DFT results

monoclinic Cu2MgTiO4 in P2/m by r2SCAN+U -> computed energy band gap 1.14 eV
Li2PdH6 in Fm-3m by HSE06 -> computed smallest direct band-gap energy Eg,dir 4.82 eV
tetragonal ordered Mg0.5Cd0.5Te in P-4m2 by HSEsol -> total magnetic moment per atom 0.00 μB per atom
(100) cubic nickel(IV) oxide surface in Fd-3m, ISPIN = 1 by r2SCAN+U -> valence band maximum below the vacuum level 6.87 eV
trigonal Sr3GeV2O9 in P-3m1 by r2SCAN -> density ρ 5.72 g/cm³, cohesive energy Ec 5.78 eV per atom, N(EF) 0.174 per eV per atom
triclinic Na5Mn2AlF12 in P-1 by r2SCANh -> computed smallest direct band-gap energy Eg,dir 3.73 eV, density ρ 3.28 g/cm³, formation energy with respect to competing phases 42 meV per atom
delafossite CuNbN2 by r2SCAN -> E_f -0.58 eV per atom
(210) orthorhombic HoScHg surface in Pnma by r2SCAN -> work function Φ 3.68 eV
tetragonal SnGe2O6 in P42/mnm, temperature: 300 by r2SCAN -> phonon thermal conductivity κph in the direction where it is highest, from the Boltzmann equation with r2SCAN at 300 K 27.91 W/(m·K), r2SCAN-BTE orientationally averaged lattice thermal conductivity at 300 K in the isotopically pure limit 25.54 W/(m·K), τ_4ph⁻¹/τ_tot⁻¹ for heat-carrying modes (r2SCAN-BTE, T = 300 K) 2.5 %, r2SCAN BTE mean free path Λ50 at 50% thermal conductivity accumulation at 300 K 63.6 nm, κL along a at 300 K (BTE, r2SCAN) 22.70 W/(m·K), lattice thermal conductivity along the b axis at 300 K (BTE, r2SCAN) 22.70 W/(m·K)
hexagonal FeCo7 in P-6m2 by phonons alone in PBEsol, with the spins held in order, at 300 K -> phonon-limited electrical resistivity at 300 K 4.10 μΩ·cm, phonon-limited electron MFP at 300 K 39.3 nm
Hg2InPb in P4/mmm by r2SCAN -> computed energy band gap 0.00 eV
rhombohedral Y2In2Te3Se in R3m by r2SCAN -> total magnetic moment per atom 0.00 μB per atom
rhombohedral Ba4ZrO6 in R-3c by r2SCAN with independent particles and HSE06's gap, at 589 nm -> birefringence at 589 nm (if below the direct band gap) 0.036, index of refraction at λ = 589 nm (if hν is below the direct bandgap) 2.01
Cu2BeSiS4 in I-42m by r2SCAN -> total magnetic moment per atom 0.00 μB per atom
(100) triclinic Al6TeO12 surface in P-1 by r2SCAN -> surface energy σ 1.62 J/m^2
orthorhombic SrMgMnO3 in Imm2 by r2SCAN+U -> largest local moment 4.01 μB, magnetic polarization J 0.00 T, magnetic energy difference ΔE = E_other − EFM (lowest-energy other order) -85 meV per magnetic atom
trigonal KCuHgSiTe4 in P31, temperature: 300 by Boltzmann equation in PET-MAD, on a structure that the potential relaxed and DFT didn't -> Tr(κL)/3 at 300 K (BTE, ML interatomic potential) 0.31 W/(m·K), MLIP-BTE lattice thermal conductivity κL in the best-conducting direction at 300 K 0.31 W/(m·K), κL along the lowest-κ direction at 300 K (MLIP, BTE) 0.30 W/(m·K), MLIP-based Boltzmann-transport lattice thermal conductivity anisotropy (highest/lowest direction) at 300 K 1.01, directionally averaged lattice thermal conductivity κL of the isotopically pure crystal at 300 K from the phonon BTE with an ML potential 0.31 W/(m·K), mean relative phonon linewidth at 300 K (BTE, machine-learning potential) 7.33 %
hexagonal LiPt2Sn3 in P63/mmc by r2SCAN -> cell volume per atom 19.1 Å³/atom
rhombohedral Mg3NiO4 in R-3m, temperature: 300 by Boltzmann equation in r2SCAN+U -> mean phonon Γ/ω at 300 K (r2SCAN+U BTE) 0.90 %, wave-like tunneling fraction of the lattice thermal conductivity at 300 K from the Boltzmann transport equation with r2SCAN+U 2.03 %
(0001) trigonal Ac4IrCSeI surface in P3m1 by r2SCAN -> surface energy σ 0.37 J/m^2
tetragonal TiGe2O6 in P42/mnm by r2SCAN+U -> total magnetic moment per atom 0.00 μB per atom
monoclinic CuTeSeI in P21/c, temperature: 600, bands: hse06, carriers: holes, doping: 19 by perturbation theory (r2SCAN) -> AMSET input high-frequency relative permittivity 9.9
rhombohedral NaBa2InTe3 in R3m by HSE06 -> computed smallest direct band-gap energy Eg,dir 2.18 eV, bandgap calculated with spin–orbit coupling (SOC) 1.67 eV
monoclinic Ca2InGa2Si3O12F in P21/m by r2SCAN -> DOS effective mass of electrons mde 0.45 m_e, hole density-of-states effective mass 4.31 m_e, minimum interband spacing to the next-higher band over near-edge electron states 1.47 eV, effective electron mass mn* in the direction of lowest mass 0.42 m_e, heaviest principal electron mass 0.52 m_e, splitting between the spin-up and spin-down conduction band minima 0.00 eV
orthorhombic ordered Ta1.5Nb1.5Sn in Amm2 by r2SCAN -> bulk modulus K 173 GPa
orthorhombic MgSe2 in Pnnm, temperature: 300 by r2SCAN -> κL along c at 300 K (r2SCAN-BTE) 8.85 W/(m·K)
(001) monoclinic Li3CoTa2O8 surface in C2/m, ISPIN = 1 by r2SCAN+rVV10 (remark: may be polar) -> surface energy σ 0.82 J/m^2
tetragonal Cs2LiCu5Se6 in P42/nnm by r2SCAN -> difference in reflectivity between polarization directions at a wavelength of 555 nm 1 points
cubic TaZn2 in Fd-3m by r2SCAN -> E_f -0.16 eV per atom
orthorhombic Cs2WSe4 in Pnma by r2SCAN+rVV10 -> computed energy band gap 1.79 eV
trigonal Al2WSiON4 in P3m1 by r2SCAN+rVV10 -> E_f -1.56 eV per atom
cubic ordered Mg0.75Cd0.25Se in P-43m by r2SCAN+rVV10 -> G-modulus 16 GPa, Young's modulus 44 GPa